Simulation summary

- SrCa2Al, (110) film, about 8 Å thick (on the ordered crystal's own axes): DFT (PBEsol) density of states within about 0.2 eV of the Fermi level 0.956 states/eV per atom
- ScInTe2 (R-3m): N12 density of states within about 0.2 eV of the Fermi level 0.238 states/eV per atom, mean Fermi velocity 3.035 10⁵ m/s
- Sr2AuAl (R3m), (11-20) surface, 9.0 Å film: MS0 density of states within about 0.2 eV of the Fermi level 0.886 states/eV per atom
- LaCuIn (P-62m), (10-10) facet, 12.9 Å thick film: DFT (PBEsol) density of states within about 0.2 eV of the Fermi level 0.782 states/eV per atom
- Ir2Rh (Immm), (001) facet, 16.2 Å thick film: r²SCAN+SOC density of states within about 0.2 eV of the Fermi level 1.222 states/eV per atom
- CrP, (100) slab, thickness ≈ 9 Å, V substituted for the outermost Cr: DFT (PBEsol) density of states within about 0.2 eV of the Fermi level 0.766 states/eV per atom, spin polarisation near the Fermi level 1.72 %, largest spin moment on one atom 1.249 μB
- HfZr3Nb, (010) slab, slab thickness of about 14 Å, indexed in the ordered cell, Zr atoms nearest the surface replaced with Ta: DFT (PBEsol) density of states within about 0.2 eV of the Fermi level 1.299 states/eV per atom
- MnFeGe (Pmmn), (010) facet, 3.8 Å thick film: HSE12s (remark: doubtful) density of states within about 0.2 eV of the Fermi level 0.472 states/eV per atom, spin polarisation near the Fermi level -12.72 %
- Pd2Al, (001) film, about 15 Å thick: hybrid DFT (HSE06) (remark: doubtful) density of states within about 0.2 eV of the Fermi level 0.356 states/eV per atom
- Hf3NbN4 (R-3m), (11-20) facet, 7.9 Å thick film: DFT (r2SCAN) density of states within about 0.2 eV of the Fermi level 0.513 states/eV per atom
- NbRuCu (I4mm), (110) surface, 4.6 Å film: DFT (PBEsol) density of states within about 0.2 eV of the Fermi level 0.968 states/eV per atom
- BaMg2AgSi (I4mm), (100) surface, 4.5 Å film: r²SCAN+SOC density of states within about 0.2 eV of the Fermi level 0.471 states/eV per atom
- Ti2Nb3N5 (C2/m), (001) surface, 19.4 Å film: r²SCAN+D3(BJ)-ATM density of states within about 0.2 eV of the Fermi level 0.369 states/eV per atom
- La2Ni3Si2 (C2/m), (001) facet, 17.8 Å thick film: WC density of states within about 0.2 eV of the Fermi level 0.729 states/eV per atom
- ScCu3Ga2 (P6_3/mmc), (10-10) facet, 7.2 Å thick film: DFT (LDA) density of states within about 0.2 eV of the Fermi level 0.523 states/eV per atom
- Ti2V2Ir (I4/mmm): OFR2 density of states within about 0.2 eV of the Fermi level 1.003 states/eV per atom
- FePtCu (Imm2), (100) facet, 5.4 Å thick film: DFT (PBEsol) density of states within about 0.2 eV of the Fermi level 0.707 states/eV per atom, largest spin moment on one atom 3.070 μB
- IrPdSi2 (Pmc2_1), (110) facet, 9.0 Å thick film: DFT (r2SCAN) density of states within about 0.2 eV of the Fermi level 0.386 states/eV per atom
- CaRh2Al2 (P4/mbm): hybrid DFT (HSE06) density of states within about 0.2 eV of the Fermi level 0.229 states/eV per atom
- Ta2Au (Fmmm): r²SCAN+D3(BJ)-ATM+SOC density of states within about 0.2 eV of the Fermi level 0.578 states/eV per atom, mean Fermi velocity 5.356 10⁵ m/s
- Y4SiAs2Se (I-4m2), (100) facet, 14.3 Å thick film: DFT (r2SCAN) density of states within about 0.2 eV of the Fermi level 0.115 states/eV per atom
- Cu3Al (P63/mmc), (10-10) surface, 8.9 Å film: HSE12s density of states within about 0.2 eV of the Fermi level 0.225 states/eV per atom
- RuB (Immm), (100) facet, 5.8 Å thick film: hybrid DFT (HSE06) density of states within about 0.2 eV of the Fermi level 0.221 states/eV per atom
- Mg4Pt2Ga3, (100) slab, thickness t ≈ 14 Å (ordered-cell indices): SCAN+rVV10 density of states within about 0.2 eV of the Fermi level 0.250 states/eV per atom